Hf3Si3N8 (space group Pm, No. 6) by LDA (remark: doubtful) → hole conductivity effective mass (directional harmonic mean) 1.986 m_e
ordered Cd0.5Zn0.5S (space group P3m1, No. 156), uniaxially strained by +2% along [11-20] by PW91 → hole conductivity effective mass (directional harmonic mean) 0.406 m_e, ΔE vs. the undeformed cell 1.663 meV atom⁻¹, uniaxial stress (tension positive) 1.122 GPa
AgLa3GeS7 (space group P63, No. 173), (0001) biaxial strain, ε = -2% by r²SCAN → hole conductivity effective mass (directional harmonic mean) 0.978 m_e, ΔE vs. the undeformed cell 6.158 meV atom⁻¹, direction-averaged in-plane stress σip (positive for tension) -2.009 GPa
NbTaLi2O6 (space group P4/m, No. 83), at 3 GPa by PBE → hole conductivity effective mass (directional harmonic mean) 1.798 m_e
ZnSnMg4O6 (space group P2/m, No. 10) by mBJ → hole conductivity effective mass (directional harmonic mean) 1.686 m_e
MoS2 (molybdenum disulfide), ultrathin sheet by PBE (remark: doubtful) → hole conductivity effective mass (directional harmonic mean) 3.084 m_e
MoSSe, sheet, +1.5% uniaxial strain in its plane, at right angles to a shortest lattice vector, other dimensions held by PBE → hole conductivity effective mass (directional harmonic mean) 3.394 m_e, ΔE vs. the undeformed cell 2.407 meV atom⁻¹, uniaxial stress as force per unit width (positive for tension) 1.721 N/m
Ga2B2N3As (space group Pmm2) by rev-vdW-DF2 → hole conductivity effective mass (directional harmonic mean) 1.190 m_e
AlPO4 (aluminum phosphate) (space group I-4, No. 82), +2.4% [110] uniaxial strain, lateral dimensions fixed by revPBE → hole conductivity effective mass (directional harmonic mean) 3.352 m_e
SnPtS4 (space group C2/m), +2% biaxial strain in the (100) plane, other dimensions held by PBE+D3(BJ) → hole conductivity effective mass (directional harmonic mean) 0.617 m_e, ΔE vs. the undeformed cell 9.475 meV atom⁻¹, direction-averaged in-plane stress σip (positive for tension) 3.663 GPa
InSc2Y3N6 (space group P3m1, No. 156) by PBEsol → hole conductivity effective mass (directional harmonic mean) 0.423 m_e
Pb3Cs4GeBr12 (space group Im-3m, No. 229) by r²SCAN → hole conductivity effective mass (directional harmonic mean) 0.151 m_e
InGa2N3 (space group P-3m1, No. 164) by LDA (remark: doubtful: the gap is so narrow that the bands may be inverted) → hole conductivity effective mass (directional harmonic mean) 0.596 m_e
Ge2BiSb3Te8 (space group Cm, No. 8) by rev-vdW-DF2 (remark: doubtful: the gap is so narrow that the bands may be inverted) → hole conductivity effective mass (directional harmonic mean) 0.327 m_e
AlBN2 (space group Pmm2, No. 25), at 1.5 GPa by r2SCAN+rVV10 (remark: doubtful) → hole conductivity effective mass (directional harmonic mean) 1.385 m_e
C3Si2 (space group R3m, No. 160), under biaxial strain of +1.5% in the (0001) plane, other dimensions fixed by GFN1-xTB (tight binding) → hole conductivity effective mass (directional harmonic mean) 0.941 m_e
GaFeCs2S4 (space group C2, No. 5), (001) biaxial strain, ε = +3% by LDA (remark: doubtful) → hole conductivity effective mass (directional harmonic mean) 2.683 m_e
Zn2CdMgO4 (space group Amm2, No. 38), (001) biaxial strain, ε = -2.4% by MS2 → hole conductivity effective mass (directional harmonic mean) 0.503 m_e
SnSiO4 (space group I-4) by PBE (remark: doubtful) → hole conductivity effective mass (directional harmonic mean) 4.465 m_e
K2Li8NbVO10 (space group P1) by PBEsol (remark: doubtful) → hole conductivity effective mass (directional harmonic mean) 2.542 m_e
GeSSe (space group Cc, No. 9) by r²SCAN (remark: doubtful) → hole conductivity effective mass (directional harmonic mean) 0.997 m_e
PbCdTe2 (space group P3m1), at 1 GPa by PBE → hole conductivity effective mass (directional harmonic mean) 0.396 m_e
rock-salt ZnO (space group Fm-3m), +1.6% biaxial strain in the (001) plane by WC → hole conductivity effective mass (directional harmonic mean) 0.759 m_e [experiment: unstrained ZnO (wurtzite, P63mc): hole mass = 0.59 m_e]
In2Sc2YN5 (space group Immm, No. 71) by PBEsol → hole conductivity effective mass (directional harmonic mean) 0.419 m_e